{"formula": "Co₃MoSi₅(112̄0)", "sg": "P3m1", "case": "5.7 Å thick", "xc": "MGGAC", "density of states within about 0.2 eV of the Fermi energy [states/eV per atom]": 0.489}